Calculated properties

formula & symmetry & case & functional & remark & result \\
\hline
weberite-type TaDy$_{3}$O$_{7}$ & C222$_{1}$, No. 20 & - & r2SCAN meta-GGA & signs depend on the cell's orientation & piezoelectric charge coefficient d14 -1.3 pC/N; piezoelectric charge coefficient d25 0.4 pC/N; piezoelectric charge coefficient d36 -3.4 pC/N \\
SnSiO$_{3}$ & R$\bar{3}$, No. 148 & conduction electrons & r²SCAN + spin-orbit coupling & - & thermopower at 300 K for a doping level of 1e+18 cm⁻³ -631 μV K⁻¹; thermopower at 300 K for a doping level of 1e+19 cm⁻³ -433 μV K⁻¹; thermopower at 300 K for a doping level of 1e+20 cm⁻³ -236 μV K⁻¹; thermopower at 300 K for a doping level of 1e+21 cm⁻³ -59 μV K⁻¹ \\